HSE run on monoclinic Al2Ga3In3P2As6 (C2, no. 5) (remark: doubtful: it includes the strain energy of another functional's geometry) finished: mixing energy relative to In3AlPAs3 and Ga3AlPAs3 in the Pmm2 structure = 7.263 meV per atom